Formula, Case, Functional, Remark, Core-level O 1s binding-energy shift (relative to O bonded to C in gaseous EtCOOH) [eV]
"hydroxylated monoclinic ZrO2(-111), with 4.5 bridging OH per nm²", "O atom (in C3H5O2; bonded to C, and to Zr of the surface) of reacted EtCOOH (split into C3H5O2 (on Zr) and H (on O)), coverage 0.75 per nm²", PBEsol ΔSCF on r2SCAN+rVV10 geometries, not checked against measurements; other products may be lower, -1.89